First-principles data

| Formula | System | Theory | Remark | Result |
|---|---|---|---|---|
| α-cristobalite SiO2(101) with 4.9 single silanols per nm² | reaction O-[C3H9Si]* + MoCl5 → O-MoCl4* + [C3H9Si]Cl at a full inhibitor layer of (dimethylamino)trimethylsilane (bound by SiMe3(NMe2) + H* → SiC3H9* + C2H7N; 2.5 per nm²), less one molecule per cell,, 1.63 nm² cell | r²SCAN+rVV10 | not checked against measurements | reaction energy to the adsorbed products, relative to the separated reactants -0.05 eV; reaction energy from the separated reactants to the separated products -0.21 eV |
| a-HfO₂ (F coverage: 6.7 nm⁻²) | reaction [C4H9S]* + MoCl5 → Cl* + [C4H9S]MoCl4 at a full inhibitor layer of butanethiol (bound by BuSH + F* → C4H9S* + HF; 4.2 per nm²), less one molecule per cell,, A = 1.19 nm² per cell | HSE06-D3(BJ)//r²SCAN+rVV10 | not checked against measurements; one patch of a glass that a learned potential made; the slab has a lower form | reaction energy to the adsorbed products, relative to the separated reactants -1.44 eV; reaction energy from the separated reactants to the separated products -0.03 eV |
| bare TiN(100) | reaction [C4H9S]* + InMe3 → Me* + [C4H9S]InMe2 (InMe3 = trimethylindium) at a full inhibitor layer of butanethiol (bound by BuSH → C4H9S* + ½ H2; 5.6 per nm²), less one molecule per cell,, 1.78 nm² cell | r²SCAN+rVV10 | not checked against measurements; in the adsorbed product the ligand only bridges to the surface; the reference layer relaxed to a lower form | reaction energy to the adsorbed products, relative to the separated reactants -0.24 eV |